Computed values

4H-SiC [#186], oxygen–oxygen complex (O$_{C}$–O$_{C}$), 4H polytype, charge +1, spin 1/2, on the hexagonal site of C and the hexagonal site of C, about C1 symmetry, nucleus: Si with 1 O at 1.68 Å, 2 C at 1.87 to 1.88 Å and 1 Si at 2.36 Å, 3.06 Å from the atom with the most spin / HSE06 (remark: this charge is never the stable one; the isotropic part lacks core polarization) / principal ²⁹Si hyperfine value (smallest in size): -44.3 MHz / principal ²⁹Si hyperfine value (middle in size): -45.3 MHz / principal ²⁹Si hyperfine value (largest in size): -73.3 MHz
bare Ru(0001), reaction RuCp2 → C10H9Ru* + H* (by C-H scission; RuCp2 = bis(cyclopentadienyl)ruthenium) at a full inhibitor layer of ethanol (bound by EtOH → C2H5O* + ½ H2; 5.7 per nm²), 1.57 nm² cell, gas at 10 Pa / transition-state theory on rev-vdW-DF2//r²SCAN+rVV10 (remark: not checked against measurements; an unconfirmed saddle; assumes that the H is carried off; the inhibitors move aside, over an unknown barrier; with estimated vibrations) / log10 of the net rate per site in s⁻¹, ignoring competing reactions (150 °C): -9.6 / log10 of the net rate per site in s⁻¹, ignoring competing reactions (250 °C): -7.8 / log10 of the net rate per site in s⁻¹, ignoring competing reactions (350 °C): -6.6
amorphous multicomponent oxide with In, Ga and Zn cations in a mole ratio of 2:1:1, O atom (bonded to 3 In and 1 Ga at 1.84 to 2.61 Å), defect-free, melt-quenched sample 3 / HSE06 on r²SCAN geometries (remark: such values missed their lab check; a learned potential made the glass) / quadrupole coupling C_Q of ¹⁷O: 5.07 MHz
tellurium-doped HfO$_2$ in the polar Pca2_1 phase, Te on 12.5% of cation sites, all stresses relaxed to zero, one SQS model Hf$_{28}$Te$_4$O$_{64}$, homogeneous (not domain-wall) switching with polar and spacer layers swapped / HSE06 on r²SCAN+rVV10 geometries (remark: not checked against measurements; may be too low, as this method's own top may lie elsewhere) / switching barrier: 39.5 meV per formula unit
OSG (SiCOH) with a Si-CH$_2$-Si to Si-O-Si ratio of 1:3 (Si$_{32}$C$_{16}$O$_{48}$H$_{32}$ cell), reaction Si-C + H2O → Si-OH + H-C of one molecule with one Si-C bond, attack on Si bonded to 2 O and 2 C, cleaving one 1.87 Å bond to C that carries 2 H and 2 Si, at 107°, 111° and 116° to that bond, site chosen for low product energy / r²SCAN on r²SCAN+rVV10 geometries (remark: not checked against measurements; the glass is a bond-switching model) / energy of the molecule beside the bond before it reacts (relative to the free gas and the empty glass): -0.36 eV
amorphous indium gallium oxide with an atomic In:Ga ratio of 2:1, O atom (bonded to 3 In and 1 Ga at 2.04 to 2.24 Å), defect-free, melt-quenched sample 2 / HSE06 on r²SCAN geometries (remark: such values missed their lab check; a learned potential made the glass; the sign means little, as η is near 1) / quadrupole coupling C_Q of ¹⁷O: 2.39 MHz
hexagonal GaN, sulfur incorporated on the nitrogen sublattice (S$_{N}$), q = +1, without phonon-carrier scattering, orientational average / r²SCAN + T-matrix and Boltzmann transport (remark: this method missed its lab check on dopants that give free carriers; the defect's scattering is probably a little low) / threshold defect concentration (lowering the lattice thermal conductivity at 300 K by 10%): 1.6e+19 cm⁻³ / threshold defect concentration (lowering the lattice thermal conductivity at 300 K by 50%): 2.9e+20 cm⁻³
free-standing 1T-SnS$_2$ monolayer with Ga at the Sn site / r²SCAN+rVV10 with spin–orbit coupling (remark: the same atoms are lower as another defect; such values missed their lab check) / transition level above valence band (+2/+1): -0.91 eV / transition level below conduction band (+2/+1): 2.86 eV / transition level relative to the vacuum level (+2/+1): -8.02 eV
methylated amorphous SiO2 (a model of SiOCH), with 2.8 Si-CH3 and 1.4 OH per nm², reaction [CHO2]* + Ru(EtCp)2 → EtCp* + [CHO2]Ru(EtCp) (Ru(EtCp)2 = bis(ethylcyclopentadienyl)ruthenium) at a full inhibitor layer of HCOOH (bound by HCOOH + OH* → CHO2* + H2O; 1.4 per nm²), less one molecule per cell,, 1.45 nm² cell, gas at 10 Pa / transition-state theory on HSE06-D3(BJ)//r²SCAN+rVV10 (remark: not checked against measurements; from a constrained structure, not a true saddle; one patch of a glass that a learned potential made; the slab may have a lower form; with estimated vibrations) / log10 of the rate constant of the reaction from the adsorbed state in s⁻¹ (250 °C): -22.4
regular O atom near the a-SiO$_2$/a-InGaZnO$_4$ interface, 1.5 Å into the amorphous SiO2 from interface 2, total charge +1, reaction: among the atoms of O-H, a step that breaks Ga-O, Zn-O, Zn-O and O-H and forms Ga-O and O-H / r²SCAN + transition-state theory with a kT/h prefactor (remark: one path at one site in one model; a more direct path may be much lower; an end point may not be fully relaxed; more than one step, with one saddle converged; not checked against measurements) / log10 of the zero-point-corrected forward rate per second (at 125 °C): -1.0 / log10 of the zero-point-corrected forward rate per second (at 400 °C): 4.9 / log10 of the zero-point-corrected reverse rate per second (at 125 °C): 0.6 / log10 of the zero-point-corrected reverse rate per second (at 400 °C): 5.9
Ba-doped polar orthorhombic ZrO$_2$ (Pca2₁) with Ba on 3.12% of cation sites and charge-compensating vacancies on 1.56% of O sites, biaxially strained (-3%) (111) film, one Zr$_{31}$BaO$_{63}$ special quasi-random supercell, monodomain state, direction 1 the long axis and direction 3 the polar axis, with P measured from fluorite / r2SCAN (remark: not checked against measurements) / piezoelectric constant d33,f of a clamped film (along its normal): -6.19 pm/V
Mo(CO)$_2$* fragmentation step giving Mo(CO)* + CO* on an Mo(321) slab / harmonic transition-state theory on optB88-vdW//rev-vdW-DF2 (remark: the same calculation in rev-vdW-DF2 missed its lab check on barriers; the saddle has no imaginary mode on a rigid slab) / log10 of the forward rate constant in s⁻¹ (200 °C): 6.0 / log10 of the forward rate constant in s⁻¹ (300 °C): 7.2 / log10 of the forward rate constant in s⁻¹ (400 °C): 8.0 / log10 of the backward rate constant in s⁻¹ (300 °C, per site at unit coverages): 9.2
added Cd atom in a-SiCN:H (H content 39 at.%), q = +2, E$_F$ = E$_g$/2 above the VBM, average of the lowest-energy sites of all cells / HSE06 on r²SCAN geometries (remark: not checked against measurements; the glass is a bond-switching model; the glass settled further in some cells) / solution energy (against a free Cd atom): 2.45 eV
amorphous Hf2Si2O5N2, reaction Si-O + H2O → Si-OH + H-O of one molecule with one Si-O bond, at one 1.59 Å bond picked as typical, with the attacked Si bonded to 3 O and 1 N, and the leaving O to 2 Si at an angle of 171° to the bond / transition-state theory on r²SCAN+rVV10 (remark: not checked against measurements; a learned potential made the glass; other bonds change too; the highest of 2 saddles; includes the molecule's move from another atom, where it may react more easily; rough, as the saddle's unstable mode wasn't resolved; the attacked bond doesn't fully break; a higher saddle may lie on the way; no tunnelling or back reaction) / log10 of the prefactor in s⁻¹ (including the zero-point term, 25 °C): 13.2 / log10 of the prefactor in s⁻¹ (including the zero-point term, 400 °C): 13.1 / log10 of the prefactor in s⁻¹ (including the zero-point term, 900 °C): 13.2
bare (001) face of TiSi$_2$ in the C54 structure (Strukturbericht notation), reaction Si(nPr)(OMe)3 → C6H15O3Si* + H* (by C-H scission; Si(nPr)(OMe)3 = trimethoxy(propyl)silane), 1.57 nm² surface unit cell, gas-phase pressure of 10 Pa / transition-state theory on optB88-vdW//r²SCAN+rVV10 (remark: r2SCAN+rVV10 missed its lab check on sticking probabilities; a lower, reacted state exists; the slab has a lower form; with estimated vibrations) / log10 of the reverse rate constant in s⁻¹ (250 °C): 9.9 / log10 of the reaction probability per collision (250 °C): -0.2
gas-phase TS for WF$_6$ + Si(OH)$_2$(OSiH$_3$)$_2$ → W(OSi(OH)(OSiH$_3$)$_2$)F$_5$ + HF, singlet path; second reactant: a molecular model of a geminal silanol; surface modeled: silica / ωB97X-D3(BJ) / H-F distance (forming bond): 1.08 Å / H-F Mayer bond order (forming bond): 0.59
atomic N adsorbed on chlorinated rutile TiO2(110), with 2.6 terminal Cl and 2.6 bridging Cl per nm², at an adsorbate coverage of 0.87 per square nanometre / RPBE-D3//r²SCAN+rVV10 (remark: not checked against measurements; depends on the slab's thickness; at best metastable, as a reacted form is lower in r2SCAN+rVV10; a bond of the surface opens) / adsorption energy (negative if bound): -1.63 eV / adsorption energy (against half a free N2 molecule): 3.43 eV
amorphous In-Ga-Zn oxide (In:Ga:Zn = 1:1:4), O atom (bonded to 1 In and 3 Zn; 3.40 Å from the defect) at an O vacancy (charge 0; the missing O was bonded to 1 In, 1 Ga and 1 Zn; nearest metals Ga at 1.4 Å, In at 1.8 Å, Zn at 2.5 Å, In at 3.5 Å and In at 3.5 Å) / LAK on r²SCAN geometries (remark: such values missed their lab check; a learned potential made the glass) / quadrupole coupling C_Q of ¹⁷O: 2.95 MHz
c-Si, zinc interstitial (Zn$_{i}$), lowest-energy state along the hop path / PBEsol (remark: the same calculation in r2SCAN missed its lab check) / relaxation volume (charge +2, Fermi level at the valence band top): 10.6 Å³ / relaxation volume (charge +2, Fermi level at the conduction band bottom): 4.6 Å³
amorphous Al$_2$O$_3$ with 7.2 OH per 100 Å² of surface, reaction O-H* + WF6 → O-WF5* + HF at a full inhibitor layer of acetic acid (bound by AcOH + OH* → C2H3O2* + H2O; 5.4 per nm²), 1.11 nm² surface unit cell / r²SCAN+rVV10 (remark: an unconfirmed saddle; one patch of a glass that a learned potential made; the reference layer relaxed to a lower form; the slab has a lower form) / reacting H-F distance at the transition state: 1.10 Å / reacting W-O distance at the transition state: 1.92 Å / reacting O-H distance at the transition state: 1.31 Å / reacting W-F distance at the transition state: 2.16 Å
the aqueous cleavage of the Si-N bond of Si(NH2)3-NHSi(OH)3 (a cluster model of silicon nitride) by water (helped by H3PO4), 3 further explicit waters, etchant at 1 mol/L, associative path / ωB97M-V/C-PCM//B3LYP-D4 (remark: this method missed its lab check; probably overstates the barrier, as another protonated group would leave first; another path, with a much lower barrier, may be taken instead; ωB97M-V's Si-N barriers are far below those from measured etch rates) / Gibbs energy barrier at 25 °C (largest rise from the reactants or any minimum reached first, even off the path): 83.2 kJ/mol / log10 of the Eyring rate per bond in s⁻¹ (25 °C, 1 mol/L of etchant): -1.8
bare W(110), ordered monolayer of the phosphonic acid C11H25O3P (R-PO(OH)2 → RPO3H* + ½ H2, R = undecyl), 4.04 molecules per nm², 2 per cell / rev-vdW-DF2 (remark: this kind of calculation missed its lab check; such changes were mostly too negative) / change in work function on coating: -2.80 eV
beta-Si$_3$N$_4$, silicon–hydrogen complex (Si$_{N}$–H$_{i}$), charge -1, spin 1/2, on the N site with 3 Si at a mean 1.74 Å, about C1 symmetry, nucleus: Si with 3 N at 1.77 to 1.78 Å and 1 Si at 2.22 Å, 2.22 Å from the atom with the most spin / PBEsol on HSE06 geometries (remark: this charge is never the stable one; the isotropic part lacks core polarization) / isotropic ²⁹Si hyperfine coupling a: -362 MHz / axial ²⁹Si hyperfine coupling b (A∥ = a + 2b): -16.2 MHz
gaseous GaHI2, name: hydridodiiodogallium / r²SCAN-D4//ωB97X-D3(BJ) (remark: not checked against measurements; probably a little low, as the bonds to iodine come out too short) / vertical electron affinity: 0.62 eV / anion vertical detachment energy: 2.58 eV